Pd5Cd2In [I4/mmm] | phonons alone in r2SCAN, at 300 K | mean free path of electrons at 300 K in r2SCAN, with any correction for spin-orbit coupling 22.2 nm | phonon-limited resistivity at 300 K in r2SCAN, with any correction for spin-orbit coupling 6.30 μΩ cm
orthorhombic Sb4Sc5Te [Immm, orthorhombic] | the Boltzmann equation for a metal (on r2SCAN's electron-phonon coupling, with PBEsol's spin-orbit correction) | mean free path of electrons at 300 K in r2SCAN, with any correction for spin-orbit coupling 14.8 nm | phonon-limited resistivity at 300 K 22.20 μΩ cm | resistivity at 300 K of a square wire 8 nm wide in r2SCAN, with any correction for spin-orbit coupling 38.6 μΩ cm | Drude lifetime of the electrons at 300 K in r2SCAN, with any correction for spin-orbit coupling 24.7 fs | ratio of the highest to the lowest resistivity by direction in r2SCAN, with any correction for spin-orbit coupling 1.22 | phonon-limited resistivity at 300 K along the best direction in r2SCAN, with any correction for spin-orbit coupling 20.17 μΩ cm
tetragonal Hf3InTc2 [P4/mmm, tetragonal] | the Boltzmann equation for a metal (on r2SCAN's electron-phonon coupling, with PBEsol's spin-orbit correction) | mean free path of electrons at 300 K in r2SCAN, with any correction for spin-orbit coupling 9.2 nm | phonon-limited resistivity at 300 K in r2SCAN, with any correction for spin-orbit coupling 24.79 μΩ cm | resistivity at 300 K of a square wire 8 nm wide in r2SCAN, with any correction for spin-orbit coupling 39.1 μΩ cm | Drude lifetime of the electrons at 300 K in r2SCAN, with any correction for spin-orbit coupling 14.6 fs | ratio of the highest to the lowest resistivity by direction 2.83 | phonon-limited resistivity at 300 K along the best direction 19.45 μΩ cm
trigonal PtTe2 [P-3m1, trigonal] | the Boltzmann equation for a metal (on r2SCAN's electron-phonon coupling, with PBEsol's spin-orbit correction) | mean free path of electrons at 300 K in r2SCAN, with any correction for spin-orbit coupling 7.2 nm | phonon-limited resistivity at 300 K in r2SCAN, with any correction for spin-orbit coupling 37.81 μΩ cm | resistivity at 300 K of a square wire 8 nm wide in r2SCAN, with any correction for spin-orbit coupling 64.3 μΩ cm | Drude lifetime of the electrons at 300 K in r2SCAN, with any correction for spin-orbit coupling 11.2 fs | ratio of the highest to the lowest resistivity by direction 1.01 | phonon-limited resistivity at 300 K along the best direction 37.47 μΩ cm
trigonal MgS3Sc2 [P-3m1, trigonal] | phonons alone in r2SCAN, at 300 K | mean free path of electrons at 300 K in r2SCAN, with any correction for spin-orbit coupling 4.3 nm | phonon-limited resistivity at 300 K 70.19 μΩ cm
RbAu3In4 [P4/mmm] | the Boltzmann equation for a metal (on r2SCAN's electron-phonon coupling, with PBEsol's spin-orbit correction) | mean free path of electrons at 300 K in r2SCAN, with any correction for spin-orbit coupling 6.8 nm | phonon-limited resistivity at 300 K in r2SCAN, with any correction for spin-orbit coupling 25.75 μΩ cm | resistivity at 300 K of a square wire 8 nm wide in r2SCAN, with any correction for spin-orbit coupling 34.9 μΩ cm | Drude lifetime of the electrons at 300 K in r2SCAN, with any correction for spin-orbit coupling 7.7 fs | ratio of the highest to the lowest resistivity by direction 2.59 | phonon-limited resistivity at 300 K along the best direction 20.48 μΩ cm
monoclinic MoTa6 [C2/m, monoclinic] | the Boltzmann equation for a metal (on r2SCAN's electron-phonon coupling, with PBEsol's spin-orbit correction) | mean free path of electrons at 300 K in r2SCAN, with any correction for spin-orbit coupling 3.5 nm | phonon-limited resistivity at 300 K 22.24 μΩ cm | resistivity at 300 K of a square wire 8 nm wide in r2SCAN, with any correction for spin-orbit coupling 20.3 μΩ cm | Drude lifetime of the electrons at 300 K in r2SCAN, with any correction for spin-orbit coupling 5.9 fs | ratio of the highest to the lowest resistivity by direction in r2SCAN, with any correction for spin-orbit coupling 2.23 | phonon-limited resistivity at 300 K along the best direction in r2SCAN, with any correction for spin-orbit coupling 15.37 μΩ cm
EuGe2-type CaSi2 | phonons alone in r2SCAN, at 300 K | mean free path of electrons at 300 K in r2SCAN, with any correction for spin-orbit coupling 19.0 nm | phonon-limited resistivity at 300 K in r2SCAN, with any correction for spin-orbit coupling 23.41 μΩ cm
1H-AlCaSi [P-6m2, hexagonal] | phonons alone in r2SCAN, at 300 K | mean free path of electrons at 300 K in r2SCAN, with any correction for spin-orbit coupling 4.4 nm | phonon-limited resistivity at 300 K in r2SCAN, with any correction for spin-orbit coupling 46.05 μΩ cm
tetragonal BiIn4Se3 [I4/mmm, tetragonal] | the Boltzmann equation for a metal (on r2SCAN's electron-phonon coupling, with PBEsol's spin-orbit correction) | mean free path of electrons at 300 K in r2SCAN, with any correction for spin-orbit coupling 3.7 nm | phonon-limited resistivity at 300 K in r2SCAN, with any correction for spin-orbit coupling 49.19 μΩ cm | resistivity at 300 K of a square wire 8 nm wide in r2SCAN, with any correction for spin-orbit coupling 64.6 μΩ cm | Drude lifetime of the electrons at 300 K in r2SCAN, with any correction for spin-orbit coupling 4.0 fs | ratio of the highest to the lowest resistivity by direction 1.15 | phonon-limited resistivity at 300 K along the best direction 47.00 μΩ cm
hexagonal GaPtZn2 [P63/mmc, hexagonal] | the Boltzmann equation for a metal (on r2SCAN's electron-phonon coupling, with PBEsol's spin-orbit correction) | mean free path of electrons at 300 K in r2SCAN, with any correction for spin-orbit coupling 10.4 nm | phonon-limited resistivity at 300 K 14.33 μΩ cm | resistivity at 300 K of a square wire 8 nm wide in r2SCAN, with any correction for spin-orbit coupling 22.8 μΩ cm | Drude lifetime of the electrons at 300 K in r2SCAN, with any correction for spin-orbit coupling 9.7 fs | ratio of the highest to the lowest resistivity by direction in r2SCAN, with any correction for spin-orbit coupling 3.02 | phonon-limited resistivity at 300 K along the best direction in r2SCAN, with any correction for spin-orbit coupling 11.13 μΩ cm
NbCu2 [P6/mmm] | phonons alone in r2SCAN, at 300 K | mean free path of electrons at 300 K in r2SCAN, with any correction for spin-orbit coupling 14.7 nm | phonon-limited resistivity at 300 K in r2SCAN, with any correction for spin-orbit coupling 9.70 μΩ cm